DFT results

Au7Cu2In2 (space group C2/m); r²SCAN; density 14.23 g/cm³; mean distance to the nearest neighbour 2.685 Å; lattice constant a 8.354 Å; lattice constant b 9.911 Å; lattice constant c 5.384 Å; β of the conventional cell 114.7 °
YC (space group P-6m2); SOGGA11; volume 17 Å³ per atom
Y3Co7Ru2 (space group R-3m); r²SCAN; density 7.938 g/cm³; mean distance to the nearest neighbour 2.597 Å; lattice constant a 5.117 Å; lattice constant c 24.40 Å; mean distance from the Ru site to its 12 nearest neighbours 2.748 Å
Sr3Pb3N2Bi2 (space group P-3m1), at 2 GPa; r²SCAN; change in volume -5.014 %